Computed values

amorphous indium gallium zinc oxide with an atomic ratio of In:Ga:Zn = 1:3:6, O atom (bonded to 4 Zn; 3.34 Å from the defect) at interstitial H (charge +1; as a hydroxyl; nearest metals Zn at 2.5 Å, Ga at 2.7 Å, In at 2.8 Å, Zn at 3.0 Å and Zn at 3.1 Å)
functional: LAK on r²SCAN geometries
remark: such values missed their lab check; a learned potential made the glass
¹⁷O C_Q: -2.41 MHz

amorphous indium gallium zinc oxide with an atomic ratio of In:Ga:Zn = 3:1:2, O atom (bonded to 2 In, 1 Ga and 1 Zn; 3.23 Å from the defect) at an O vacancy holding one H (charge -1; as H on metal; the missing O was bonded to 3 In; nearest metals In at 1.9 Å, In at 2.2 Å, In at 2.2 Å, Zn at 3.5 Å and Zn at 3.5 Å)
functional: r2SCAN
remark: such values missed their lab check; a learned potential made the glass; it may ionize in a larger cell; metals trap two of the electrons, and in HSE06 such forms are almost never as stable as charge +1; includes a lasting rearrangement of the glass
¹⁷O C_Q: -2.23 MHz
electric field gradient asymmetry parameter: 0.74

amorphous indium gallium zinc oxide with an atomic ratio of In:Ga:Zn = 2:3:1, O atom (bonded to 2 In and 1 Ga; 2.91 Å from the defect) at an O vacancy with one H 4.2 Å away (charge -1; as H on metal; the missing O was bonded to 2 In and 2 Ga; the metals nearest to the vacant site are In at 1.6 Å, Zn at 1.8 Å, Ga at 1.9 Å, Ga at 3.1 Å and Ga at 3.6 Å)
functional: LAK on r²SCAN geometries
remark: such values missed their lab check; a learned potential made the glass; it may ionize in a larger cell; metals trap two of the electrons, and in HSE06 such forms are almost never as stable as charge +1
¹⁷O C_Q: 4.70 MHz

non-crystalline Ga2O3, O atom (bonded to 3 Ga at 1.82 to 2.02 Å), quenched, defect-free, sample ID 8
functional: LAK on r²SCAN geometries
remark: such values missed their lab check; a learned potential made the glass; the sign means little, as η is near 1
¹⁷O C_Q: -4.58 MHz